Simulation summary

Compound & Symmetry & Case & Method & Remark & Result & experiment \\
\hline
monoclinic BeSnAsP & Cc & temperature: 300 & Boltzmann equation in PET-MAD, on a structure that the potential relaxed and DFT didn't & - & average phonon thermal conductivity at 300 K from Boltzmann transport with an ML potential 28.67 W m⁻¹ K⁻¹; lattice thermal conductivity along the most conductive direction at 300 K from the Boltzmann transport equation with a machine-learned potential 30.52 W m⁻¹ K⁻¹; phonon thermal conductivity κ$_{ph}$ in the direction where it is lowest, from the Boltzmann equation with an ML potential at 300 K 26.62 W m⁻¹ K⁻¹; lattice thermal conductivity anisotropy ratio κ$_{max}$/κ$_{min}$ at 300 K (BTE, machine-learned potential) 1.15; Tr(κ$_L$)/3 of the isotope-pure crystal at 300 K from the phonon Boltzmann equation with an ML interatomic potential 30.43 W m⁻¹ K⁻¹; mean relative phonon linewidth at 300 K (BTE, machine-learning potential) 0.40 % & - \\
orthorhombic ZnSO$_3$ & Pnma & temperature: 300 & Boltzmann equation in PET-MAD, on a structure that the potential relaxed and DFT didn't & - & average phonon thermal conductivity at 300 K from Boltzmann transport with an ML potential 1.44 W m⁻¹ K⁻¹; lattice thermal conductivity along the most conductive direction at 300 K from the Boltzmann transport equation with a machine-learned potential 1.71 W m⁻¹ K⁻¹; phonon thermal conductivity κ$_{ph}$ in the direction where it is lowest, from the Boltzmann equation with an ML potential at 300 K 1.29 W m⁻¹ K⁻¹; lattice thermal conductivity anisotropy ratio κ$_{max}$/κ$_{min}$ at 300 K (BTE, machine-learned potential) 1.33; Tr(κ$_L$)/3 of the isotope-pure crystal at 300 K from the phonon Boltzmann equation with an ML interatomic potential 1.44 W m⁻¹ K⁻¹; mean relative phonon linewidth at 300 K (BTE, machine-learning potential) 6.18 % & - \\
monoclinic strontium metasilicate (SrSiO$_3$) & C2/c & temperature: 300 & Boltzmann equation in PET-MAD, on a structure that the potential relaxed and DFT didn't & - & average phonon thermal conductivity at 300 K from Boltzmann transport with an ML potential 2.53 W m⁻¹ K⁻¹; lattice thermal conductivity along the most conductive direction at 300 K from the Boltzmann transport equation with a machine-learned potential 2.79 W m⁻¹ K⁻¹; phonon thermal conductivity κ$_{ph}$ in the direction where it is lowest, from the Boltzmann equation with an ML potential at 300 K 2.39 W m⁻¹ K⁻¹; lattice thermal conductivity anisotropy ratio κ$_{max}$/κ$_{min}$ at 300 K (BTE, machine-learned potential) 1.17; Tr(κ$_L$)/3 of the isotope-pure crystal at 300 K from the phonon Boltzmann equation with an ML interatomic potential 2.54 W m⁻¹ K⁻¹; mean relative phonon linewidth at 300 K (BTE, machine-learning potential) 2.25 % & - \\
Mg2Al2S5 & P-3m1 & temperature: 300, grain: 20 & Boltzmann equation in PET-MAD, on a structure that the potential relaxed and DFT didn't & - & average phonon thermal conductivity at 300 K from Boltzmann transport with an ML potential 10.30 W m⁻¹ K⁻¹; lattice thermal conductivity along the most conductive direction at 300 K from the Boltzmann transport equation with a machine-learned potential 15.01 W m⁻¹ K⁻¹; phonon thermal conductivity κ$_{ph}$ in the direction where it is lowest, from the Boltzmann equation with an ML potential at 300 K 0.87 W m⁻¹ K⁻¹; lattice thermal conductivity anisotropy ratio κ$_{max}$/κ$_{min}$ at 300 K (BTE, machine-learned potential) 17.16; Tr(κ$_L$)/3 of the isotope-pure crystal at 300 K from the phonon Boltzmann equation with an ML interatomic potential 10.43 W m⁻¹ K⁻¹; mean relative phonon linewidth at 300 K (BTE, machine-learning potential) 1.29 % & - \\
rhombohedral iron borate (FeBO$_3$) & R$\bar{3}$c & temperature: 300 & Boltzmann equation in PET-OMat, on a structure that the potential relaxed and DFT didn't & - & average phonon thermal conductivity at 300 K from Boltzmann transport with an ML potential 16.18 W m⁻¹ K⁻¹; lattice thermal conductivity along the most conductive direction at 300 K from the Boltzmann transport equation with a machine-learned potential 16.76 W m⁻¹ K⁻¹; phonon thermal conductivity κ$_{ph}$ in the direction where it is lowest, from the Boltzmann equation with an ML potential at 300 K 15.90 W m⁻¹ K⁻¹; lattice thermal conductivity anisotropy ratio κ$_{max}$/κ$_{min}$ at 300 K (BTE, machine-learned potential) 1.05; Tr(κ$_L$)/3 of the isotope-pure crystal at 300 K from the phonon Boltzmann equation with an ML interatomic potential 16.40 W m⁻¹ K⁻¹; mean relative phonon linewidth at 300 K (BTE, machine-learning potential) 0.99 % & - \\
trigonal MnAs$_2$O$_6$ & P$\bar{3}$1m & temperature: 300 & Boltzmann equation in PET-OMat, on a structure that the potential relaxed and DFT didn't & without scattering by spins & average phonon thermal conductivity at 300 K from Boltzmann transport with an ML potential 10.67 W m⁻¹ K⁻¹; lattice thermal conductivity along the most conductive direction at 300 K from the Boltzmann transport equation with a machine-learned potential 13.29 W m⁻¹ K⁻¹; phonon thermal conductivity κ$_{ph}$ in the direction where it is lowest, from the Boltzmann equation with an ML potential at 300 K 5.45 W m⁻¹ K⁻¹; lattice thermal conductivity anisotropy ratio κ$_{max}$/κ$_{min}$ at 300 K (BTE, machine-learned potential) 2.44; Tr(κ$_L$)/3 of the isotope-pure crystal at 300 K from the phonon Boltzmann equation with an ML interatomic potential 10.69 W m⁻¹ K⁻¹; a-axis lattice thermal conductivity at 300 K (BTE, machine-learned potential) 13.29 W m⁻¹ K⁻¹ & - \\
tetragonal HgSnAs$_2$ & I$\bar{4}$2d & temperature: 300, grain: 20 & Boltzmann equation in PET-MAD, on a structure that the potential relaxed and DFT didn't & without scattering by electrons & average phonon thermal conductivity at 300 K from Boltzmann transport with an ML potential 2.69 W m⁻¹ K⁻¹; lattice thermal conductivity along the most conductive direction at 300 K from the Boltzmann transport equation with a machine-learned potential 2.69 W m⁻¹ K⁻¹; phonon thermal conductivity κ$_{ph}$ in the direction where it is lowest, from the Boltzmann equation with an ML potential at 300 K 2.69 W m⁻¹ K⁻¹; lattice thermal conductivity anisotropy ratio κ$_{max}$/κ$_{min}$ at 300 K (BTE, machine-learned potential) 1.00; Tr(κ$_L$)/3 of the isotope-pure crystal at 300 K from the phonon Boltzmann equation with an ML interatomic potential 2.70 W m⁻¹ K⁻¹; a-axis lattice thermal conductivity at 300 K (BTE, machine-learned potential) 2.69 W m⁻¹ K⁻¹ & - \\
Sr7Pb3N2 & Pmna & temperature: 300 & Boltzmann equation in PET-MAD, on a structure that the potential relaxed and DFT didn't & without scattering by electrons; metallic, and in good metals electrons carry most of the heat; the lattice part leaves out scattering by electrons, so may be too high & average phonon thermal conductivity at 300 K from Boltzmann transport with an ML potential 1.17 W m⁻¹ K⁻¹; lattice thermal conductivity along the most conductive direction at 300 K from the Boltzmann transport equation with a machine-learned potential 1.50 W m⁻¹ K⁻¹; phonon thermal conductivity κ$_{ph}$ in the direction where it is lowest, from the Boltzmann equation with an ML potential at 300 K 0.90 W m⁻¹ K⁻¹; lattice thermal conductivity anisotropy ratio κ$_{max}$/κ$_{min}$ at 300 K (BTE, machine-learned potential) 1.66; Tr(κ$_L$)/3 of the isotope-pure crystal at 300 K from the phonon Boltzmann equation with an ML interatomic potential 1.17 W m⁻¹ K⁻¹; a-axis lattice thermal conductivity at 300 K (BTE, machine-learned potential) 1.50 W m⁻¹ K⁻¹ & - \\
Ca4Sb2Te & I-42d & temperature: 300 & Boltzmann equation in PET-MAD, on a structure that the potential relaxed and DFT didn't & - & average phonon thermal conductivity at 300 K from Boltzmann transport with an ML potential 1.63 W m⁻¹ K⁻¹; lattice thermal conductivity along the most conductive direction at 300 K from the Boltzmann transport equation with a machine-learned potential 1.78 W m⁻¹ K⁻¹; phonon thermal conductivity κ$_{ph}$ in the direction where it is lowest, from the Boltzmann equation with an ML potential at 300 K 1.56 W m⁻¹ K⁻¹; lattice thermal conductivity anisotropy ratio κ$_{max}$/κ$_{min}$ at 300 K (BTE, machine-learned potential) 1.14; Tr(κ$_L$)/3 of the isotope-pure crystal at 300 K from the phonon Boltzmann equation with an ML interatomic potential 1.64 W m⁻¹ K⁻¹; mean relative phonon linewidth at 300 K (BTE, machine-learning potential) 2.14 % & - \\
orthorhombic Sc$_2$CuSe & Pnma & temperature: 300 & Boltzmann equation in PET-MAD, on a structure that the potential relaxed and DFT didn't & - & average phonon thermal conductivity at 300 K from Boltzmann transport with an ML potential 4.73 W m⁻¹ K⁻¹; lattice thermal conductivity along the most conductive direction at 300 K from the Boltzmann transport equation with a machine-learned potential 5.66 W m⁻¹ K⁻¹; phonon thermal conductivity κ$_{ph}$ in the direction where it is lowest, from the Boltzmann equation with an ML potential at 300 K 3.47 W m⁻¹ K⁻¹; lattice thermal conductivity anisotropy ratio κ$_{max}$/κ$_{min}$ at 300 K (BTE, machine-learned potential) 1.63; Tr(κ$_L$)/3 of the isotope-pure crystal at 300 K from the phonon Boltzmann equation with an ML interatomic potential 4.80 W m⁻¹ K⁻¹; mean relative phonon linewidth at 300 K (BTE, machine-learning potential) 1.06 % & - \\
B4C & Cm & temperature: 300 & Boltzmann equation in PET-MAD, on a structure that the potential relaxed and DFT didn't & - & average phonon thermal conductivity at 300 K from Boltzmann transport with an ML potential 55.45 W m⁻¹ K⁻¹; Tr(κ$_L$)/3 of the isotope-pure crystal at 300 K from the phonon Boltzmann equation with an ML interatomic potential 60.92 W m⁻¹ K⁻¹; mean relative phonon linewidth at 300 K (BTE, machine-learning potential) 0.38 %; relative coherence contribution to the lattice thermal conductivity at 300 K (BTE, machine-learned potential) 0.81 %; MLIP-BTE ratio of four-phonon to total scattering for heat-conducting modes at T = 300 K 4.0 %; MFP below which phonons contribute 50% of κ$_{lat}$ at 300 K (ML potential, BTE) 153.5 nm & B4C (B4C type, R-3m): thermal conductivity 27 W/(m K) \\
Sr3CaO4 & Cmmm & temperature: 300 & Boltzmann equation in PET-MAD, on a structure that the potential relaxed and DFT didn't & - & average phonon thermal conductivity at 300 K from Boltzmann transport with an ML potential 6.62 W m⁻¹ K⁻¹; lattice thermal conductivity along the most conductive direction at 300 K from the Boltzmann transport equation with a machine-learned potential 6.72 W m⁻¹ K⁻¹; phonon thermal conductivity κ$_{ph}$ in the direction where it is lowest, from the Boltzmann equation with an ML potential at 300 K 6.54 W m⁻¹ K⁻¹; lattice thermal conductivity anisotropy ratio κ$_{max}$/κ$_{min}$ at 300 K (BTE, machine-learned potential) 1.03; Tr(κ$_L$)/3 of the isotope-pure crystal at 300 K from the phonon Boltzmann equation with an ML interatomic potential 6.64 W m⁻¹ K⁻¹; mean relative phonon linewidth at 300 K (BTE, machine-learning potential) 3.37 % & - \\